Computed values

## (001)-oriented polar orthorhombic Hf0.5Zr0.5O2 (space group Pca2_1) between short-circuited titanium-terminated TiN(111) electrodes, 8 cation planes thick, ordered alloy, rock-salt TiN strained to fit the film, abrupt single-domain model, polarization counted from cubic fluorite, with 1 O removed for each outermost cation at its top interface, at the bottom electrode
RPBE on r2SCAN+rVV10 geometries results
remark: the same calculation in r2SCAN+rVV10 missed its lab check; a band edge is near the Fermi level in r2SCAN+rVV10, so carriers may spill into the film; includes any change in the interface's bonding
change in the electron barrier on polarization switching (pointing away from the electrode minus toward it): 0.27 eV

## low-density amorphous InGaZnO4 (5.24 g/cm³), O atom (bonded to 1 In, 1 Ga and 1 Zn; 3.33 Å from the defect) at interstitial H (charge -1; as H on metal; nearest metals Zn at 1.7 Å, Zn at 1.8 Å, Ga at 3.3 Å, In at 3.5 Å and In at 3.6 Å)
DFT-r2SCAN results
remark: such values missed their lab check; a learned potential made the glass; usually not the lowest form at this charge; includes a lasting rearrangement of the glass
quadrupole coupling C_Q of ¹⁷O: 4.89 MHz
field-gradient asymmetry η: 0.56

## gaseous RuCpH⁺, doublet, cation of: (cyclopentadienyl)hydridoruthenium
ωB97X-D3(BJ) results
shortest Ru-C distance (center to ligand): 2.094 Å
longest Ru-C distance (center to ligand): 2.291 Å
Ru-H distance (center to ligand): 1.586 Å
Cp-Ru-H angle: 112 degrees

## aqueous BF2-OSi(OH)3 + H2O reaction with H3PO4 assistance (B-O cleavage, borosilicate glass cluster model), 3 further explicit waters, etchant at 1 mol/L, associative path
r2SCAN-D4/SMD//B3LYP-D4 results
remark: this method missed its lab check
Gibbs energy of the reactant complex relative to the separated reactants (25 °C): 3.3 kJ/mol
Gibbs energy of the first intermediate relative to the separated reactants (adduct, 25 °C): -30.5 kJ/mol
Gibbs energy of the second intermediate relative to the separated reactants (adduct, 25 °C): -15.7 kJ/mol
Gibbs energy of the third transition state relative to the separated reactants (B-O breaks, 25 °C): 7.0 kJ/mol
Gibbs energy of the product complex relative to the separated reactants (25 °C): -30.6 kJ/mol

## clean Ge(001) 2×1, reaction BH3(g) → BH2* + H* (dissociative adsorption; BH2 goes to the Ge atom and H to the Ga atom) at the two atoms of one dimer (bare Ge and bare Ga), 2.56 nm² cell
transition-state theory on HSE06-D3(BJ)//r2SCAN+rVV10 results
remark: r2SCAN+rVV10 missed its lab check on barriers
log10 of the rate constant of crossing the barrier in s⁻¹ (from the adsorbed state, 300 °C): 7.1
log10 of the rate constant of crossing the barrier in s⁻¹ (from the adsorbed state, 400 °C): 8.0
log10 of the rate constant of crossing the barrier in s⁻¹ (from the adsorbed state, 500 °C): 8.7

## vacancy-compensated Ba-doped Pca2₁ ZrO2, Ba on 3.12% of cation sites and vacancies on 1.56% of O sites, clamped to the polar phase's (001) plane at +3% biaxial strain, in its own lowest orientation, one quasi-random Zr31BaO63 cell
DFT-PBEsol results
remark: not checked against measurements
energy relative to the polar Pca21 film: -23.5 meV per formula unit

## an O vacancy with added 2 H near the interface of amorphous HfO2 on amorphous InGa3Zn2O8, 2.5 Å into the amorphous InGa3Zn2O8 from interface 1
DFT-HSE06 results
remark: one site in one model; includes a wider rearrangement of the stack; a lower structure may be missing; the passivant doesn't stay bonded at the defect; not checked against measurements
passivation reaction energy (negative if exothermic) exchanging atoms with H2 molecules (Fermi level at mid-gap of amorphous InGa3Zn2O8): -4.07 eV

## wurtzite GaN with Ca on 16.7% of the cation sites and Ge on 16.7% of the cation sites, stress-free, one quasi-random Ga32Ca8Ge8N48 cell
HSE06 on r2SCAN+rVV10 geometries results
remark: this method missed its lab check
computed band gap (counting any defect levels): 2.16 eV